DFT results

- MoRuZn (space group I4mm): DFT (r2SCAN) interband ε2 (0.5 eV) 35, interband ε2 (0.75 eV) 28, interband ε2 (1 eV) 27, interband ε2 (1.25 eV) 32, interband ε2 (1.5 eV) 38, interband ε2 (2 eV) 23
- Ca4Rh (space group Pm-3m): DFT (r2SCAN) interband ε2 (0.5 eV) 36, interband ε2 (0.75 eV) 30, interband ε2 (1 eV) 30, interband ε2 (1.25 eV) 19, interband ε2 (1.5 eV) 11, interband ε2 (2 eV) 9.7